| Crystal | Symmetry | Method | Atomic volume [Å³/atom] |
|---|---|---|---|
| SrMg2Ge2O7 | #63 | DFT-r2SCAN | 14.5 |
| NaBe2As2 (sodium beryllium arsenide) | #164 | r²SCAN+rVV10 | 17.1 |